{"compound": "neodymium- and fluorine-doped TiO₂ anatase (1 Nd in place of titanium and 1 F in place of oxygen in 16 formula units)", "system": "lowest arrangement found, stress-free, space group P1, the ideal anatase cell's axes a ≤ b", "method": "PBEsol on r2SCAN+rVV10 geometries", "remark": "not checked against measurements", "mean O Born charge Z* parallel to a [e]": -3.03, "site-averaged b-axis Born effective charge of oxygen [e]": -3.19, "Born effective charge along c averaged over all O ions [e]": -2.81, "mean F Born charge Z* parallel to a [e]": -3.57, "site-averaged b-axis Born effective charge of fluorine [e]": -0.90, "Born effective charge along c averaged over all F ions [e]": -0.88}
{"compound": "perovskite SrHfO₃ supercell of 8 formula units with 1 Hf replaced by In and another 1 by Nb", "system": "lowest arrangement found, stress-free, space group P-1, pseudocubic axes a ≤ b ≤ c", "method": "PBEsol on r2SCAN+rVV10 geometries", "remark": "not checked against measurements", "mean O Born charge Z* parallel to a [e]": -2.72, "site-averaged b-axis Born effective charge of oxygen [e]": -2.74, "Born effective charge along c averaged over all O ions [e]": -2.71}